* LiNbO3-type FeScO₃: r2SCAN+U mean atomic volume 11 A^3/atom
* benitoite-type KMgP₃O₉: r2SCAN B/G ratio 1.61, vl 6.61 km s⁻¹, S-wave velocity VS 3.85 km s⁻¹, average sound speed v_avg 4.27 km s⁻¹, T_Debye 537 K, minimal lattice thermal conductivity (k_min) 1.4 W/(m·K)
* Gd5O4(TeO3)2Cl3 (C2/m): r2SCAN shifted to the HSE06 gap optical absorption edge at 1 μm⁻¹ (direct transitions only) 5.00 eV, calculated absorption threshold measured from the band-gap energy 0.17 eV, optical absorption edge at 10 μm⁻¹ (direct transitions only) 5.49 eV, 589 nm absorption coefficient due to k-conserving transitions 0.00 per μm, ideal solar conversion efficiency of a 0.5 micron thick PV cell without phonon-assisted absorption 0.0 %
* tetragonal ScRh₂In (P4/mmm): r2SCAN Re(ε) at 633 nm 2.2, imaginary relative permittivity (2nk) at 633 nm 21
* cubic Fr₂PoCl₆ (Fm3̄m): r2SCAN+rVV10 shifted to the HSE06 gap refractive index in the long-wavelength limit 1.94, electronic dielectric constant 3.76, 589 nm refractive index 2.00, Vd 19, optical absorption edge at 1 μm⁻¹ (direct transitions only) 4.30 eV, calculated absorption threshold measured from the band-gap energy 0.21 eV
* tetragonal Ca₂Pt₄ZnAl₃ (P4̄m2): r2SCAN Re(ε) at 633 nm -11, imaginary relative permittivity (2nk) at 633 nm 16
* triclinic MnNi₄Zn₇ (P1̄): r2SCAN ΔHf -0.1 eV atom⁻¹
* rhombohedral HfZn₃Ga₃ (R3̄m): r2SCAN ΔHf -0.2 eV atom⁻¹